We ran rev-vdW-DF2 on diffusion of subsurface Si toward the Al-terminated θ-CuAl2(001) surface (1.4 Si atoms/nm², from its most stable site 2.15 to 4.3 Å deep to that on the surface) (remark: not checked against measurements; a whole plane shifted sideways, so it may depend on the slab's size; metastable, as a structure with a displaced host atom lies lower; a lower route may have been missed; only for the fall into a nearer minimum, so the whole way out may be far slower; rough, as the saddle is mainly a motion of other atoms; the saddle leads to a state with a displaced host atom) and found that its rate prefactor (300 °C) is 6.3e+12 s⁻¹. We ran r²SCAN on HSE06 geometries on N on C's site next to interstitial O in 4H-SiC (P63mc) (4H polytype, charge 0, spin 1/2, on the quasi-cubic site of C, about Cs symmetry, nucleus: C with 4 Si at 1.88 to 1.91 Å, 3.51 Å from the atom with the most spin, mean of 2 alike) (remark: this charge is never the stable one; in a test radical the isotropic part was over 25% off the all-electron value) and found that its isotropic ¹³C hyperfine coupling a is 18.0 MHz and its axial ¹³C hyperfine coupling b (A∥ = a + 2b) is 0.24 MHz. We ran r²SCAN-D4//ωB97X-D3(BJ) on gaseous SiF2 (name: silicon difluoride) and found that its adiabatic ionization energy is 10.44 eV. When ZnO (space group P6_3mc) doped with 8.8×10²⁰ cm⁻³ of Mo replacing 2.08% of the Zn atoms (periodic neutral impurities, r2SCAN lattice of the undoped host, spin-orbit coupling neglected) is calculated with TASK on r²SCAN geometries (remark: the same calculation in HSE06 missed its lab check), the optical effective mass of the electrons is 0.535 m_e and the unscreened plasma energy is 2.13 eV. When the gas-phase DEA reaction SnH2Br + e⁻ → SnHBr⁻ + H is calculated with PBE0-D3(BJ)//ωB97X-D3(BJ) (remark: not checked against measurements), the thermochemical threshold energy at 0 K is 0.07 eV. We ran HSE06 on r²SCAN geometries on an In atom (bonded to 5 O at 2.11 to 2.21 Å) (the lower in coupling of 2 such) in a-In–Ga–Zn–O with cation ratio In:Ga:Zn = 2:3:1 (quenched sample no. 2, free of defects) (remark: such values missed their lab check, which had only other elements; a learned potential made the glass) and found that its quadrupole coupling C_Q of ¹¹⁵In is -131 MHz. When a Ga atom (bonded to 4 O at 1.79 to 1.89 Å) in a-In–Ga–Zn–O with cation ratio In:Ga:Zn = 2:1:2 (quenched sample no. 4, free of defects) is calculated with HSE06 on r²SCAN geometries (remark: such values missed their lab check; a learned potential made the glass), the quadrupole coupling C_Q of ⁷¹Ga is 14.7 MHz. When F on O's site in amorphous In-Zn oxide (In:Zn = 1:2) (at an O site originally bonded to Zn at 2.02 Å, Zn at 2.04 Å, In at 2.09 Å, In at 2.16 Å) is calculated with r2SCAN (remark: a learned potential made the glass; not checked against measurements; one site in one model), the reaction energy of filling the O vacancy (negative if favourable) (from ½F2, charge 0 when empty and +1 when filled, Fermi level at the conduction band minimum) is -5.01 eV and the reaction energy of filling the O vacancy (negative if favourable) (from ½F2, charge +2 when empty and +1 when filled, Fermi level at the conduction band minimum) is -4.20 eV.